DFT results

1. Br atom transfer from adsorbed SiBr3N(CH3)2 to the Si-terminated TaSi2(10-12) surface, leaving SiBr2N(CH3)2*: optB88-vdW//rev-vdW-DF2 (remark: not checked against measurements) reaction energy (each species adsorbed separately) -1.46 eV
2. a-InGaO (In:Ga = 3:1), O atom (bonded to 3 In; 3.61 Å from the defect) at interstitial H (charge -1; as H on metal; nearest metals In at 1.8 Å, In at 2.0 Å, Ga at 2.8 Å, In at 3.0 Å and Ga at 3.1 Å): LAK on r2SCAN geometries (remark: such values missed their lab check; a learned potential made the glass; usually not the lowest form at this charge) quadrupole coupling C_Q of ¹⁷O 5.01 MHz
3. gaseous WF6(AsH3): PBE0-D3(BJ) dipole moment 0.24 D, HOMO energy -7.92 eV, calculated HOMO-LUMO gap 3.41 eV, zero-point energy 96.9 kJ/mol, standard entropy at 298 K 509 J/(mol K), harmonic wavenumber of the strongest infrared band 715 cm-1
4. clean W(110), ordered monolayer of the sulfonic acid C4H10O3S (R-SO3H → RSO3* + ½ H2, R = butyl), grafting density 3.54 molecules/nm², 1 per simulation cell: rev-vdW-DF2 (remark: this kind of calculation missed its lab check; such changes were mostly too negative) change in work function on coating -3.02 eV